First-principles data

| formula | space group | system | theory | remark | result |
|---|---|---|---|---|---|
| Sc2Mn2O7 | Fd-3m | Cr substituting for Mn, 1 in 8 | HSE | - | computed largest eigenvalue gap in the neighborhood of the Fermi level 2.511 eV; computed gap between the highest occupied and lowest unoccupied levels 2.511 eV; M_tot per cell 23 μ_B; highest spin moment of any atom 2.773 μ_B |
| InAlPAs | Cm | (010) surface, 10.2 Å film | HSE | - | EA 4.09 eV |
| MgSbSe3 | R-3 | - | r2SCAN+D3(BJ) | - | mean atomic volume 26.4 A^3/atom |
| Ta₆Ga₅ intermetallic | P6₃/mmc | substitutional aluminum on the gallium site (Al_Ga) (next to 8 Ta), 1 out of 20 | r²SCAN | - | electronic DOS in a window of about ±0.4 eV centered on the Fermi energy 0.388 states/eV per atom |
| Ga3Al5N7P | P3m1 | Cd substituting for Al (site 1 of 5), 1 in 15 | GGA-PBEsol | doubtful | M_tot per cell 0.119 μ_B; highest spin moment of any atom 0.024 μ_B |
| Y166 | P6/mmm | substitutional iron on the manganese site (Fe_Mn), 1 out of 18 | LDA | - | electronic DOS in a window of about ±0.4 eV centered on the Fermi energy 0.813 states/eV per atom; electron spin polarization in an energy window around E_F -34.22 %; M_tot per cell 54.19 μ_B; highest spin moment of any atom 3.471 μ_B |
| ScPd₅S (scandium palladium sulfide) | P4/mmm | neutral sulfur-site vacancy (V_S), vs. pure elements, 28 atoms/cell | optB88-vdW | doubtful: it includes the strain energy of another functional's geometry | formation energy E_f 1.15 eV |
| Rb₂Sn₂O₃ (rubidium tin oxide) | R3̄m | substitutional bismuth on the tin site (Bi_Sn), doped with 25% bismuth | r²SCAN | - | M_tot per cell 0.904 μ_B; highest spin moment of any atom 0.165 μ_B |
| LaCoBN | P4/nmm | (100) surface, 16.6 Å film | GGA-PBEsol | - | specific surface energy 1.98 J/m2 |
| Co₄NiAl₅ intermetallic | P4/mmm | (110) surface, t_film = 8.0 Å | HSE | doubtful: it includes the strain energy of another functional's geometry | specific surface energy 2.30 J/m2 |
| Cu₁₁Al intermetallic | P6̄2m | - | EAM (force field) | - | bulk modulus B 137 GPa |
| ordered In₀.₅Ga₀.₅As₀.₅Sb₀.₅ (110) surface | P222₁ | t_film = 17.3 Å | HSE | - | IP 4.97 eV |
| InNbO4 | P2/c | (001) surface, 5.1 Å film | optB86b-vdW | - | EA 4.41 eV |
| Sr₅Zn₆ intermetallic | Cmmm | - | r²SCAN | - | unit-cell edge length a 4.503 Å; lattice parameter b 31.55 Å; unit-cell edge length c 4.623 Å |
| RbKSc₂As₂O (100) surface | I4mm | t_film = 6.5 Å | r2SCAN+D3(BJ)-ATM | doubtful: it includes the strain energy of another functional's geometry | specific surface energy 1.08 J/m2 |
| AsSe₂ | C2/m | nanosheet, 5-layer stack | r2SCAN+D3(BJ) | - | computed energy band gap 0.77 eV |